First-principles data

monoclinic GeS₃Te₂Y₆ (C2/m, monoclinic) / r²SCAN / formation energy: -1.85 eV per atom
tetragonal As₂CaNi (I4̄m2, tetragonal) / r²SCAN / mean Bader charge (Ca): 1.41 e / mean Bader charge (Ni): -0.12 e / mean Bader charge (As): -0.64 e
monoclinic BiBr₃ (C2/m, monoclinic) / r2SCAN+rVV10 / electrons per atom (filled shells, Bi 6s): 2.0 / band centre from the valence band top (filled shells, Bi 6s): -9.33 eV / electrons per atom (filled shells, Bi 6p): 2.0 / electrons per atom (filled shells, Br 4p): 5.3 / band centre from the valence band top (filled shells, Br 4p): -1.53 eV
tetragonal AlRh₄Sc₂Zn (P4/mmm, tetragonal) / r²SCAN / bulk modulus: 174 GPa
SrSnF6 (R-3) / r²SCAN / nearest neighbours (Sn–F): 1.97 Å / nearest neighbours (Sr–F): 2.67 Å
Mg6Si2N (Fm-3m) / r²SCAN / interband ε2 (0.5 eV): 29 / interband ε2 (0.75 eV): 7.6 / interband ε2 (1 eV): 2.8 / interband ε2 (1.25 eV): 1.7 / interband ε2 (1.5 eV): 9.9 / interband ε2 (2 eV): 33
orthorhombic Al₂P₂Rb₂S₉ (Pmn2₁, orthorhombic) / r²SCAN / r2SCAN gap without the coupling: 2.96 eV
RbSnICl2 (P21/m) / r2SCAN+rVV10 / mean Bader charge (Rb): 0.86 e / mean Bader charge (Sn): 1.12 e / mean Bader charge (I): -0.60 e / mean Bader charge (Cl): -0.69 e
rhombohedral CsF₆V (R3̄m, rhombohedral) / r2SCAN shifted to the HSE06 gap / refractive index at long wavelengths: 1.62 / electronic permittivity: 2.62 / refractive index at 589 nm: 1.65 / birefringence at long wavelengths: 0.003 / birefringence at 589 nm: 0.003 / Abbe number: 27
spinel Fe₂O₄Zn (Fd3̄m, cubic) / r2SCAN+U / field gradient Vzz (Zn): -0.059 ×10²¹ V/m² / field gradient's asymmetry (Zn): 0.00 / quadrupole coupling size (Zn): 0.174 MHz / highest NQR line (Zn): 0.052 MHz / field gradient Vzz (Fe): -1.39 ×10²¹ V/m² / field gradient's asymmetry (Fe): 0.08
monoclinic B₂Na₂O₇U (C2/c, monoclinic) / r²SCAN / mean Bader charge (Na): 0.90 e / mean Bader charge (U): 3.06 e / mean Bader charge (B): 2.42 e / mean Bader charge (O): -1.39 e
hexagonal AuLaZn (P6₃/mmc, hexagonal) / r²SCAN / reflectance (450 nm): 48 % / reflectance (550 nm): 62 % / reflectance (633 nm): 69 % / reflectance (650 nm): 71 %